Calculated properties

We ran DFT (PBE) on V₂AgO₄ (I4₁/amd) (non-spin-polarized) and found that its lattice constant a is 6.112 Å, its lattice constant c is 8.644 Å, its density is 5.630 g/cm³ and its mean distance to the nearest neighbour is 2.023 Å.